Computed values

SiO₂ layer on the 4H-SiC(11̄00) surface, Si atom (bonded to 1 H at 1.47 Å and 3 C at 1.86 to 1.89 Å; 0.4 Å into the 4H-SiC from the interface) in a stack by HSE06 (remark: one small model of the interface) -> Si IAO charge (ground state) 0.90 e
amorphous InGaZnO4, O atom (bonded to 3 Ga; 2.60 Å from the defect) at interstitial H (charge -1; as H on metal; nearest metals Ga at 1.7 Å, Zn at 1.8 Å, Ga at 2.9 Å, Zn at 2.9 Å and Ga at 3.2 Å) by r²SCAN (remark: such values missed their lab check; a learned potential made the glass; usually not the lowest form at this charge) -> NQCC C_Q for ¹⁷O 4.71 MHz, quadrupole asymmetry parameter η 0.13